At the DFT (r2SCAN) level, tetragonal CoPt5As (space group P4/mmm) shows a mean Bader basin volume V_Bader of Co of 9.9 Å³, a mean Bader basin volume V_Bader of Pt of 17.2 Å³ and a mean Bader basin volume V_Bader of As of 12.9 Å³.

At the DFT (r2SCAN) level, Sr4Pt2Zn3 (space group C2/m) shows a mean Bader basin volume V_Bader of Sr of 25.4 Å³, a mean Bader basin volume V_Bader of Pt of 31.5 Å³ and a mean Bader basin volume V_Bader of Zn of 26.9 Å³.

At the DFT (r2SCAN) level, triclinic Bi25GaO39 (space group P1) shows a mean Bader basin volume V_Bader of Bi of 20.2 Å³, a mean Bader basin volume V_Bader of Ga of 8.7 Å³ and a mean Bader basin volume V_Bader of O of 14.3 Å³.

According to DFT (r2SCAN), tetragonal CrZn2Ga (space group P4/mmm) has a mean Bader basin volume V_Bader of Cr of 12.4 Å³, a mean Bader basin volume V_Bader of Zn of 14.3 Å³ and a mean Bader basin volume V_Bader of Ga of 16.3 Å³.

At the r²SCAN+rVV10 level, orthorhombic BaMgMnTe3 (space group Cmcm) shows a mean Bader basin volume V_Bader of Ba of 28.4 Å³, a mean Bader basin volume V_Bader of Mg of 7.0 Å³, a mean Bader basin volume V_Bader of Mn of 15.2 Å³ and a mean Bader basin volume V_Bader of Te of 44.9 Å³.

At the DFT (r2SCAN) level, trigonal Sr6Pd2Au (space group P-31m) shows a mean Bader basin volume V_Bader of Sr of 30.3 Å³, a mean Bader basin volume V_Bader of Pd of 52.2 Å³ and a mean Bader basin volume V_Bader of Au of 69.2 Å³.

At the DFT (r2SCAN) level, monoclinic NbAuGa (space group P21/m) shows a mean Bader basin volume V_Bader of Nb of 16.0 Å³, a mean Bader basin volume V_Bader of Au of 19.6 Å³ and a mean Bader basin volume V_Bader of Ga of 15.2 Å³.

At the DFT (r2SCAN) level, orthorhombic NaAg3F4 (space group Pmmn) shows a mean Bader basin volume V_Bader of Na of 8.4 Å³, a mean Bader basin volume V_Bader of Ag of 20.4 Å³ and a mean Bader basin volume V_Bader of F of 14.7 Å³.